* reduced-density amorphous InGaZnO4 (ρ = 5.53 g cm⁻³), Ga atom (bonded to 5 O; 3.91 Å from the defect) at an O vacancy holding one H (charge -1; as H on metal; the missing O was bonded to 2 In and 1 Ga; nearest metals In at 1.4 Å, In at 2.1 Å, Ga at 2.7 Å, Ga at 3.2 Å and Zn at 3.2 Å): LAK on r²SCAN geometries (remark: such values missed their lab check; a learned potential made the glass; it may ionize in a larger cell; metals trap two of the electrons, and in HSE06 such forms are almost never as stable as charge +1; the sign means little, as η is near 1) gallium-71 quadrupolar coupling C_Q 21.0 MHz